| Crystal | Space group | Functional | Result |
|---|---|---|---|
| Y3InN | Pm-3m, No. 221 | GGA-PBEsol | electron-phonon resistivity at room temperature along the direction of highest conductivity 22.59 μΩ·cm; ρ_max/ρ_min over crystal directions 1.00; square-wire resistivity ρ (w = 8 nm, T = 300 K) 48.0 μΩ·cm |
| Ca2Pd2H | P4/mmm | GGA-PBEsol | electron-phonon resistivity at room temperature along the direction of highest conductivity 10.97 μΩ·cm; ρ_max/ρ_min over crystal directions 1.46; phonon contribution to the electrical resistivity at 77 K (Ziman formula) 3.02 μΩ·cm; temperature coefficient of the phonon-limited resistivity at room temperature 0.37 % per K; Drude relaxation time at room temperature 12.8 fs; Drude plasma frequency ω_p from PBEsol 5.25 eV |
| Ca2NiRhN2 | Pmmm, No. 47 | GGA-PBEsol | electron-phonon resistivity at room temperature along the direction of highest conductivity 3.96 μΩ·cm; ρ_max/ρ_min over crystal directions 24.01; phonon contribution to the electrical resistivity at 77 K (Ziman formula) 1.08 μΩ·cm; temperature coefficient of the phonon-limited resistivity at room temperature 0.40 % per K; Drude relaxation time at room temperature 28.1 fs; Drude plasma frequency ω_p from PBEsol 4.93 eV |
| inverse Heusler Fe2RuSi | - | GGA-PBEsol | electron-phonon resistivity at room temperature along the direction of highest conductivity 34.43 μΩ·cm; mean spin polarisation of the phonon-limited current 18 %; abs(mean current spin polarization), e–ph scattering only 18 %; largest phonon-limited transport spin polarisation along any direction 18 % |
| LaPdCuSi2 | I-4m2 | GGA-PBEsol | electron-phonon resistivity at room temperature along the direction of highest conductivity 9.87 μΩ·cm; ρ_max/ρ_min over crystal directions 1.67; phonon contribution to the electrical resistivity at 77 K (Ziman formula) 2.08 μΩ·cm; temperature coefficient of the phonon-limited resistivity at room temperature 0.37 % per K; Drude relaxation time at room temperature 13.1 fs; Drude plasma frequency ω_p from PBEsol 5.26 eV |
| GeP3 | R-3m | GGA-PBEsol | electron-phonon resistivity at room temperature along the direction of highest conductivity 15.20 μΩ·cm; ρ_max/ρ_min over crystal directions 2.20; phonon contribution to the electrical resistivity at 77 K (Ziman formula) 2.95 μΩ·cm; temperature coefficient of the phonon-limited resistivity at room temperature 0.39 % per K; Drude relaxation time at room temperature 12.0 fs; Drude plasma frequency ω_p from PBEsol 4.14 eV |
| Hf2SnB2 | P-6m2, No. 187 | r²SCAN | electron-phonon resistivity at room temperature along the direction of highest conductivity 7.30 μΩ·cm; ρ_max/ρ_min over crystal directions 1.65; electrical resistivity due to phonon scattering at 77 K, calculated with Ziman's formula and the r2SCAN functional 1.21 μΩ·cm; temperature coefficient of the phonon-limited resistivity at room temperature in r2SCAN 0.396 % per K; r2SCAN Drude scattering time τ at room temperature 21.5 fs; plasma energy ħω_p (r2SCAN) 5.20 eV |
| BaPt2Al2 | I4/mmm, No. 139 | r²SCAN | electron-phonon resistivity at room temperature along the direction of highest conductivity 11.44 μΩ·cm; ρ_max/ρ_min over crystal directions 3.49; electrical resistivity due to phonon scattering at 77 K, calculated with Ziman's formula and the r2SCAN functional 3.04 μΩ·cm; temperature coefficient of the phonon-limited resistivity at room temperature in r2SCAN 0.35 % per K; r2SCAN Drude scattering time τ at room temperature 12.7 fs; plasma energy ħω_p (r2SCAN) 5.07 eV |
| fluorite-type scandium dihydride | Fm-3m, No. 225 | GGA-PBEsol | electron-phonon resistivity at room temperature along the direction of highest conductivity 11.08 μΩ·cm; ρ_max/ρ_min over crystal directions 1.00; square-wire resistivity ρ (w = 8 nm, T = 300 K) 20.0 μΩ·cm |
| Ti2NbGaB4 | P3m1, No. 156 | GGA-PBEsol | electron-phonon resistivity at room temperature along the direction of highest conductivity 21.55 μΩ·cm; ρ_max/ρ_min over crystal directions 1.40; phonon contribution to the electrical resistivity at 77 K (Ziman formula) 1.95 μΩ·cm; temperature coefficient of the phonon-limited resistivity at room temperature 0.45 % per K; Drude relaxation time at room temperature 25.5 fs; Drude plasma frequency ω_p from PBEsol 2.84 eV |
| LaNi2Al3 | P6/mmm, No. 191 | r²SCAN | electron-phonon resistivity at room temperature along the direction of highest conductivity 19.97 μΩ·cm; ρ_max/ρ_min over crystal directions 1.52; electrical resistivity due to phonon scattering at 77 K, calculated with Ziman's formula and the r2SCAN functional 4.39 μΩ·cm; temperature coefficient of the phonon-limited resistivity at room temperature in r2SCAN 0.361 % per K; r2SCAN Drude scattering time τ at room temperature 7.9 fs; plasma energy ħω_p (r2SCAN) 4.90 eV |
| GaAl | Cmc21 | r²SCAN | electron-phonon resistivity at room temperature along the direction of highest conductivity 9.25 μΩ·cm; ρ_max/ρ_min over crystal directions 7.30; electrical resistivity due to phonon scattering at 77 K, calculated with Ziman's formula and the r2SCAN functional 2.54 μΩ·cm; temperature coefficient of the phonon-limited resistivity at room temperature in r2SCAN 0.37 % per K; r2SCAN Drude scattering time τ at room temperature 14.9 fs; plasma energy ħω_p (r2SCAN) 4.51 eV |